Q: What does DFT (r2SCAN) give for Ag on the Al site (AgAl) in Al7GaN8 (space group Cm) (ordered-alloy cell, site 2a, N coordination number 4, mean interatomic distance to these N atoms 1.90 Å)?
A: The distance from the Ag atom to its nearest neighbour, N (charge +1) is 2.13 Å, the displacement of the Ag atom from the lattice site (charge +1) is 0.01 Å, the distance from the Ag atom to its nearest neighbour, N (charge 0) is 2.14 Å, the displacement of the Ag atom from the lattice site (charge 0) is 0.02 Å, the distance from the Ag atom to its nearest neighbour, N (charge -1) is 2.16 Å and the displacement of the Ag atom from the lattice site (charge -1) is 0.03 Å.

Q: What does DD-RSH-CAM give for the Ag interstitial (Ag_i) in zinc-blende BN?
A: The distance from the Ag atom to its nearest neighbour, N (charge +3) is 1.86 Å and the distance from the Ag atom to its nearest neighbour, N (charge +2) is 1.83 Å.